clean Si(001)-2×1, band of the Si-H stretch of SiH bonded to three Si (one mode per cell) at the reacting site after the step BH3(g) → BH2* + H* (at the two atoms of one dimer (bare Si and bare Si)), 2.4 nm² cell; r²SCAN+rVV10 (remark: the product may have lower forms); ω_harm: 2131 1/cm; anharmonic wavenumber estimated from a Morse potential: 2051 1/cm; vibrational wavenumber in the harmonic approximation with hydrogen exchanged for deuterium: 1532 1/cm